DFT (r2SCAN) predicts that NbCuIn2 (P4/mmm) has an imaginary part of the dielectric constant due to interband transitions at 3 eV of 14 and an imaginary part of the dielectric constant due to interband transitions at 5 eV of 15.